DFT results

PBEsol ΔSCF on r2SCAN+rVV10 geometries gives a C atom (in C4H10AlO; bonded to 3 H and Al) of the adsorbed product of the step AlMe2(OiPr) → AlMe(OiPr)* + Me* on bare Pt(111) (coverage 0.94 per nm²) (remark: not checked against measurements; the program warned about the relaxation's electronic state; the product may have lower forms) a C 1s core-level shift vs. C bonded to 3 H and Al in gaseous AlMe2(OiPr) (adsorbate-free surface work function added) of -0.87 eV.
PBEsol ΔSCF on r2SCAN+rVV10 geometries predicts that a C atom (bonded to 3 H and O; one of 3 alike) of intact adsorbed SiPh(OMe)3 on bare Mo(110) slab (0.65 nm⁻² coverage) (remark: not checked against measurements) has a core-level C 1s binding-energy shift (relative to C bonded to 3 H and O in gaseous SiPh(OMe)3, after adding the adsorbate-free surface's work function) of -0.79 eV.
HSE06 ΔSCF on r2SCAN+rVV10 geometries gives a C atom (in a molecule with no bond to the surface; bonded to 2 H, C and Si) of intact adsorbed Si(nPr)(OMe)3 on α-cristobalite SiO2(101) with 4.9 single silanols per nm² (coverage 0.61 per nm²) (remark: not checked against measurements) a core-level C 1s binding-energy shift (relative to C bonded to 2 H, C and Si in gaseous Si(nPr)(OMe)3) of 0.78 eV.
PBEsol ΔSCF on r2SCAN+rVV10 geometries gives a C atom (in C6H15O3Ti; bonded to 3 H and C; one of 4 alike) of the adsorbed product of the step O-Ti(OiPr)3* + H2O → O-Ti(OH)(OiPr)2* + iPrOH (earlier: Ti(OiPr)4 binds at O-H and loses OiPr as iPrOH) on hydroxylated monoclinic HfO2 (-111) facet with 2.3 terminal OH and 2.3 μ-OH groups per nm² (0.76 nm⁻² coverage) (remark: not checked against measurements; the product may have lower forms) a core-level C 1s binding-energy shift (relative to C bonded to 3 H and C in gaseous Ti(OiPr)4) of -0.43 eV.